Computed values

compound; symmetry; functional; atomic volume [A^3/atom]
Mg8OsAu8Sn10; I-4m2; PBEsol; 22.2